First-principles data

| Compound | Space group | Case | Functional | Remark | Result |
|---|---|---|---|---|---|
| added cobalt atom in amorphous SiOₓ at x = 1.75 | - | q = +3 e, Fermi level in mid-gap, arithmetic mean over the global-minimum sites of the cells | DD-PBE0 on r2SCAN geometries | not checked against measurements; the glass is a bond-switching model; charge or spin leaves the guest in some cells; this method may prefer other sites | solution energy referenced to the isolated Co atom 4.21 eV |
| NbN | P-6m2 | interstitial Zn | r2SCAN meta-GGA | not checked against measurements | dissolution energy of Zn, referenced to bulk Zn 8.24 eV |
| amorphous GeSe2 | - | one N2 molecule, at one cell's lowest site, centred 3.3 Å from the nearest atom of the undisturbed glass, closest contact N to Se 3.42 Å | PBE0-D3(BJ) on r2SCAN+rVV10 geometries | not checked against measurements; a learned potential made the glass | ΔE_sol (free gas → dissolved state, negative if exothermic) -0.23 eV |
| RuSi | Pm-3m, no. 221 | Pd substituting for Si, Δμ_i ≤ 0 and vacancy E_f ≥ 0 as the only bounds on the rich limits, no limits from other compounds | PBEsol on r2SCAN geometries | not checked against measurements; may not be converged with the cell's size | Pd impurity formation energy in the Ru-rich limit, referenced to bulk Pd 0.98 eV; Pd impurity formation energy in the Si-rich limit, referenced to bulk Pd 1.90 eV |
| B2Zr | P6/mmm, no. 191 | Pd at an interstitial site | optB86b-vdW on r2SCAN geometries | not checked against measurements; may not be converged with the cell's size; it pushes an atom of B off its site | dissolution energy of Pd, referenced to bulk Pd 7.54 eV |
| NV | P-6m2, no. 187 | K substituting for vanadium, Δμ_i ≤ 0 and vacancy E_f ≥ 0 as the only bounds on the rich limits, no limits from other compounds | RPBE on r2SCAN geometries | not checked against measurements; a structure wasn't relaxed in its final electronic state | K impurity formation energy in the V-rich limit, referenced to bulk K 9.66 eV; K impurity formation energy in the N-rich limit, referenced to bulk K 7.72 eV |
| N3Nb4 | I4/mmm, no. 139 | Mg at an interstitial site | PBEsol on r2SCAN geometries | not checked against measurements | dissolution energy of Mg, referenced to bulk Mg 6.78 eV |
| N5Ta4 | I4/m, no. 87 | Mn substituting for N, most favorable crystallographically distinct site, rich conditions limited only by the pure elements or spontaneous vacancies, no other intermetallics or compounds included | PBEsol on r2SCAN geometries | not checked against measurements | Mn impurity formation energy in the Ta-rich limit, referenced to bulk Mn 0.96 eV; Mn impurity formation energy in the N-rich limit, referenced to bulk Mn 3.23 eV |
| N6Ta5 | P6_3/mcm, no. 193 | Co substituting for Ta, energetically preferred site among the inequivalent ones | optB86b-vdW on r2SCAN geometries | not checked against measurements | Co impurity formation energy, referenced to bulk Co and bulk Ta 1.81 eV |
| Ni2Al3 | P-3m1 | Si on Ni's site | PBEsol on r2SCAN geometries | not checked against measurements | Si impurity formation energy, referenced to bulk Si and bulk Ni 1.63 eV |
| NTa | P-6m2, no. 187 | Hf substituting for Ta | r2SCAN meta-GGA | not checked against measurements | Hf impurity formation energy, referenced to bulk Hf and bulk Ta -0.35 eV |
| NV2 | P-31m, no. 162 | V_N–F complex, lowest-energy N site, F with 6 V neighbours, incl. vacancy formation energy, F from HF with H2 as by-product, μ(N) from elemental N | RPBE on rescaled r2SCAN geometries | not checked against measurements | solution energy E_sol excluding zero-point energy 4.55 eV; heat of solution with the ZPE correction calculated in r2SCAN 4.50 eV |
| amorphous InGaZnO4 | - | one Ar atom, at one cell's lowest site, centred 2.29 Å from the nearest atom of the undisturbed glass, closest contact Ar to Zn 2.83 Å | r2SCAN+rVV10 | not checked against measurements; a learned potential made the glass; bonds of the glass change | ΔE_sol (free gas → dissolved state, negative if exothermic) 0.49 eV; solution-energy zero-point correction ΔE_ZPE 0.03 eV |
| TiSi | Pnma | Al on Ti's site, rich limits set by the pure elements or spontaneous vacancies, ignoring other compounds | PBEsol on r2SCAN geometries | not checked against measurements | Al impurity formation energy in the Ti-rich limit, referenced to bulk Al 2.76 eV; Al impurity formation energy in the Si-rich limit, referenced to bulk Al 1.05 eV |
| Os | P63/mmc | Sc on Os's site | PBEsol on r2SCAN geometries | not checked against measurements | dissolution energy of Sc, referenced to bulk Sc 0.01 eV |
| AlMo3 | Pm-3n, no. 223 | vanadium substituting for Al, Δμ_i ≤ 0 and vacancy E_f ≥ 0 as the only bounds on the rich limits, no limits from other compounds | r2SCAN meta-GGA | not checked against measurements | V impurity formation energy in the Mo-rich limit, referenced to bulk V 0.19 eV; V impurity formation energy in the Al-rich limit, referenced to bulk V 1.22 eV |
| NW | Pm-3m, no. 221 | vanadium substituting for W | PBEsol on r2SCAN geometries | not checked against measurements | V impurity formation energy, referenced to bulk V and bulk W -0.61 eV |
| Co | Fm-3m, no. 225 | Ar at an interstitial site, ferromagnetic, most stable site, Ar taken from Ar gas | PBEsol on rescaled RPBE geometries | not checked against measurements; the small cell strains the interstitial, raising its energy | solution energy E_sol excluding zero-point energy 10.69 eV; solution energy including RPBE zero-point energy 10.75 eV |
| MoP | P-6m2, no. 187 | V_P–N complex, N coordinated by 6 Mo, vacancy formation energy included, N from NH3 releasing H2, removed P referenced to elemental P | RPBE on rescaled r2SCAN geometries | not checked against measurements | solution energy E_sol excluding zero-point energy 3.23 eV; heat of solution with the ZPE correction calculated in r2SCAN 2.79 eV |
| NTa2 | P-31m, no. 162 | Pt substituting for N, energetically preferred site among the inequivalent ones | optB86b-vdW on r2SCAN geometries | not checked against measurements | defect formation energy of dissolved Pt, chemical potentials set by bulk Pt and N2 7.46 eV |
| CTa2 | P-3m1, no. 164 | V_Ta–F complex, F coordinated by 3 Ta, vacancy formation energy included, F referenced to gas-phase F2 and removed Ta to elemental Ta | r2SCAN+rVV10 on rescaled r2SCAN geometries | not checked against measurements | solution energy E_sol excluding zero-point energy 1.63 eV; heat of solution with the ZPE correction calculated in r2SCAN 1.66 eV |
| B2Hf | P6/mmm, no. 191 | Li substituting for Hf | PBEsol on r2SCAN geometries | not checked against measurements; may not be converged with the cell's size | Li impurity formation energy, referenced to bulk Li and bulk Hf 2.89 eV |
| Si2Zr | Cmcm, no. 63 | Ru substituting for Si, energetically preferred site among the inequivalent ones | RPBE on r2SCAN geometries | not checked against measurements | Ru impurity formation energy, referenced to bulk Ru and bulk Si 0.64 eV |
| IrSi | Pnma, no. 62 | Nb substituting for Ir | optB86b-vdW on r2SCAN geometries | not checked against measurements | Nb impurity formation energy, referenced to bulk Nb and bulk Ir 0.72 eV |
| TiSi2 | Fddd | Cd on Si's site, rich limits set by the pure elements or spontaneous vacancies, ignoring other compounds | r2SCAN meta-GGA | not checked against measurements | Cd impurity formation energy in the Ti-rich limit, referenced to bulk Cd 1.51 eV; Cd impurity formation energy in the Si-rich limit, referenced to bulk Cd 2.30 eV |
| added Mn atom in a-SiN:H (H content 20 at.%) | - | total cell charge 0, mean over cells of the lowest-energy site | HSE06 on r2SCAN geometries | not checked against measurements; the glass is a bond-switching model; the guest binds to a flaw of the glass in some cells | solution energy referenced to the isolated Mn atom -2.23 eV |
| Ti2N | P42/mnm | Cd on Ti's site, rich limits set by the pure elements or spontaneous vacancies, ignoring other compounds | r2SCAN meta-GGA | not checked against measurements | Cd impurity formation energy in the Ti-rich limit, referenced to bulk Cd 4.18 eV; Cd impurity formation energy in the N-rich limit, referenced to bulk Cd 1.98 eV |
| hafnium interstitial in amorphous Ni50Ta50 | - | initial guess: largest voids, structure relaxed, mean across sites | RPBE on r2SCAN geometries | not checked against measurements; a learned potential made the glass | heat of solution relative to bulk Hf 0.34 eV |
| an extra Ti atom in silicon-rich hydrogenated amorphous silicon nitride (SiN:H) with 13% H | - | charge 0, mean over cells' lowest sites | DD-PBE0 on r2SCAN geometries | not checked against measurements; the glass is a bond-switching model | solution energy referenced to the isolated Ti atom -4.01 eV |
| an extra Ag atom in hydrogenated amorphous silicon carbide (SiC:H) with 42% H | - | charge 0, mean over cells' lowest sites | HSE06 on r2SCAN geometries | not checked against measurements; the glass is a bond-switching model | solution energy referenced to the isolated Ag atom -0.17 eV |
| an extra Ca atom in amorphous HfO2 | - | charge +2, Fermi level at mid-gap, mean over cells' lowest sites | r2SCAN meta-GGA | not checked against measurements; a learned potential made the glass | heat of solution relative to bulk Ca -3.94 eV; solution energy referenced to the isolated Ca atom -6.05 eV |
| Ni3Si | Pm-3m, no. 221 | Cr substituting for Ni | optB86b-vdW on r2SCAN geometries | not checked against measurements | Cr impurity formation energy, referenced to bulk Cr and bulk Ni 0.94 eV |